formula  symmetry  functional  remark  result
film of C2/m Hf2Te(001) on I4/mmm Sr3Ti2O7(001)  -  r2SCAN+rVV10 with HSE06 band edges  this method failed a lab check: a barrier's change between two metals on one substrate  n-SBH -0.0335 eV; p-SBH 3.49 eV
film of Pnma TiSi(110) on I4/mmm TiGa3(001), fit 2  -  r2SCAN+rVV10  -  work of separation 2.59 J/m²; minimum distance across the interface d_min 2.42 Å; Φ(film) − Φ(substrate) -0.228 eV
Hf5O2  C2/c  DFT-r2SCAN  -  magnetic moment per atom 0.0 μB/atom
Immm Rb2PtS2(001) covered by Pnma GdGaO3(001)  -  r2SCAN+rVV10 with HSE06 band edges  4f levels left out  valence-band edge of the film above that of the substrate -4.08 eV; conduction-band edge of the film above that of the substrate -0.670 eV
film of Fm-3m PtIn2(111) on Fm-3m Rb2O(111), fit 3  -  r2SCAN+rVV10  -  minimum distance across the interface d_min 3.46 Å; interface dipole barrier 2.47 eV
film of Fm-3m Al(100) on I-42d AgAlSe2(110)  -  r2SCAN+rVV10 with HSE06 band edges  this method failed a lab check: a barrier's change between two metals on one substrate  n-SBH 0.728 eV; p-SBH 1.58 eV
Pmn21 Te2SO7(110) covered by P4/nmm BaHBr(001), fit 3  -  r2SCAN+rVV10 with HSE06 band edges  -  valence-band edge of the film above that of the substrate 2.17 eV; conduction-band edge of the film above that of the substrate 1.43 eV
film of P63/mmc WB2(0001) on R-3m MgCN2(01-12)  -  r2SCAN+rVV10  this method failed a lab check: work of separation  work of separation 1.66 J/m²
film of I4/m Hf5Te4(100) on P63/mmc BN(0001)  -  r2SCAN+rVV10 with HSE06 band edges  this method failed a lab check: a barrier's change between two metals on one substrate  n-SBH 2.20 eV; p-SBH 3.32 eV
film of Fm-3m Rh2P(110) on Pnma CaZrO3(100)  -  r2SCAN+rVV10 with HSE06 band edges  this method failed a lab check: a barrier's change between two metals on one substrate  n-SBH 2.36 eV; p-SBH 3.27 eV
Cmc21 SrBi2Ta2O9(100) on I-4 Cu2ZnSnS4(100), fit 2  -  r2SCAN+rVV10 with HSE06 band edges  -  valence-band edge of the film above that of the substrate -2.34 eV; conduction-band edge of the film above that of the substrate 0.0619 eV
amorphous Si1O1.22N0.52 on 4H-SiC  -  dielectric-dependent PBE0  a learned potential made the glass  computed gate dielectric bandgap 6.58 eV
film of P-4m2 AlInP2(001) [zincblende (100)] on R-3m Ba2NF(10-14)  -  r2SCAN+rVV10  -  work of separation 1.41 J/m²; minimum distance across the interface d_min 2.21 Å; interface dipole barrier 2.88 eV
2D heterostructure ZrSe2/PbI2  -  r2SCAN+rVV10  -  binding energy Eb 10.4 meV Å⁻²; interlayer distance d 3.59 Å; interfacial dipole step ΔV 0.0971 eV
film of I4/mmm In(110) on Fd-3m LaRh2(100)  -  r2SCAN+rVV10  -  work of separation 2.85 J/m²; minimum distance across the interface d_min 2.67 Å; Φ(film) − Φ(substrate) 0.721 eV
AlP0.375As0.625/GaP heterojunction grown on GaP(110)  -  HSE06+SOC  -  conduction-band edge of the second layer above that of the first layer 0.649 eV; valence-band edge of the first layer above that of the second layer -0.0469 eV; computed band gap of the first layer 1.62 eV; computed band gap of the second layer 2.22 eV